Computed values

A (010) thin film of ordered Hf$_{0.5}$Ti$_{0.5}$Si (slab thickness of about 10 Å, surface indexed in the ordered cell) was studied in DFT-LDA, where its electronic DOS in a window of about ±0.2 eV centered on the Fermi energy equals 0.713 states/eV per atom.

Within r2SCAN+SOC, TaW2Si6 (C2/m) is found to have an electronic DOS in a window of about ±0.2 eV centered on the Fermi energy of 0.227 states/eV per atom.

Within DFT-LDA, the (11$\bar{2}$0) surface plane of CCrMoN (P3m1, no. 156) (thickness t = 7.0 Å) (remark: doubtful) is found to have an electronic DOS in a window of about ±0.2 eV centered on the Fermi energy of 0.551 states/eV per atom.

The (110) surface plane of PbZn (Pm$\bar{3}$m, no. 221) (thickness t = 12.9 Å) was studied in WC, where its electronic DOS in a window of about ±0.2 eV centered on the Fermi energy equals 0.502 states/eV per atom.